When AgSbTe [Pnma] is calculated with r2SCAN meta-GGA, the a is 13.40 Å, the unit-cell parameter b is 4.576 Å, the unit-cell edge length c is 6.511 Å, the mass per unit volume is 5.944 g/cm^3, the average distance from each atom to its closest neighbor is 2.764 Å and the mean separation ⟨d⟩ between tellurium and its 4 closest neighbors is 2.777 Å. We ran HSE06 hybrid DFT on scheelite-type barium tungsten oxide [I41/a, tetragonal] and found that its a is 5.659 Å, its unit-cell edge length c is 12.72 Å, its mass per unit volume is 6.281 g/cm^3, its average distance from each atom to its closest neighbor is 1.945 Å and its mean separation ⟨d⟩ between tungsten and its 4 closest neighbors is 1.783 Å. When BaWO4 (I41/a) is measured, a = 5.613, c = 12.72 Å (tetragonal) and the density is 6.35 g/cm³ (tetragonal). When TiPtPdAu [I-4m2, tetragonal] is calculated with r2SCAN meta-GGA, the a is 3.980 Å, the unit-cell edge length c is 7.847 Å, the mass per unit volume is 14.60 g/cm^3, the average distance from each atom to its closest neighbor is 2.794 Å and the mean separation ⟨d⟩ between palladium and its 12 closest neighbors is 2.801 Å. When Pb4SSeTe2 [R-3m] is calculated with r2SCAN meta-GGA, the a is 4.459 Å, the unit-cell edge length c is 43.62 Å, the mass per unit volume is 7.928 g/cm^3, the average distance from each atom to its closest neighbor is 3.110 Å and the mean separation ⟨d⟩ between lead and its 6 closest neighbors is 3.154 Å. We ran DFT (PBEsol) on FeCo4Pt [Amm2, orthorhombic] and found that its a is 3.581 Å, its unit-cell parameter b is 3.566 Å, its unit-cell edge length c is 10.72 Å, its mass per unit volume is 11.81 g/cm^3, its average distance from each atom to its closest neighbor is 2.480 Å and its mean separation ⟨d⟩ between cobalt and its 12 closest neighbors is 2.522 Å. We ran r2SCAN meta-GGA on MoCr5 [Cmmm] and found that its a is 4.095 Å, its unit-cell parameter b is 12.21 Å, its unit-cell edge length c is 2.891 Å, its mass per unit volume is 8.178 g/cm^3, its average distance from each atom to its closest neighbor is 2.442 Å and its mean separation ⟨d⟩ between molybdenum and its 8 closest neighbors is 2.530 Å. When a sheet of GeSb2Se4 (untwisted bilayer, Se over a subsurface Se site of the other layer) is calculated with r2SCAN+rVV10, the a is 3.976 Å, the average distance from each atom to its closest neighbor is 2.765 Å, the separation of the outermost nuclei along the surface normal is 23.74 Å and the center-to-center interlayer distance is 13.30 Å. When BSi2As [I-42d, tetragonal] is calculated with HSE06 hybrid DFT, the a is 5.071 Å, the unit-cell edge length c is 10.02 Å, the mass per unit volume is 3.657 g/cm^3, the average distance from each atom to its closest neighbor is 2.112 Å and the mean separation ⟨d⟩ between silicon and its 2 closest neighbors is 2.021 Å.